Calculations on a LuB2C(010) slab (Pbam) (13.5 Å film) with GGA-PBEsol yield a density of states within about 0.2 eV of the Fermi level of 0.243 states/eV per atom.
With LDA, we obtain for Bi substituting for Sn (site 2 of 4) in Sn4GeS4Se6 (P3m1) (1 in 12) (remark: doubtful: it includes the strain energy of another functional's geometry) a substitution energy of 0.99 eV.
With r2SCAN+SOC, we obtain for a neutral V vacancy (site 1 of 2) in HfV3C4 (R-3m) (32-atom cell, from the pure elements) (remark: doubtful: it includes the strain energy of another functional's geometry) a formation energy of 5.97 eV.
With r²SCAN, we obtain for Ta substituting for Ti (site 1 of 2) in Ti3Pt3GeSi2 (Imm2) (1 in 12) a calculated widest gap near the Fermi level of 1.055 eV and a calculated gap between filled and empty levels of 0.000 eV.
Calculations on Bi incorporated on the vanadium sublattice in SrVO3 (P2_1/m) (1 in 6) with HSEsol (remark: doubtful) yield a calculated widest gap near the Fermi level of 1.832 eV.
With LDA, we obtain for Rh incorporated on the Zr sublattice in scheelite-type ZrGeO4 (1 in 8) a net spin moment of the cell of 0.998 μB and a largest spin moment on one atom of 0.566 μB.
With r²SCAN, we obtain for an Au2Al(010) slab (Cmc2_1) (8.8 Å film) a density of states within about 0.2 eV of the Fermi level of 0.325 states/eV per atom.
With HSE, we obtain for the (100) surface of Sr3Au2In7 (C2/m) (5.0 Å film) a calculated band gap of 0.00 eV.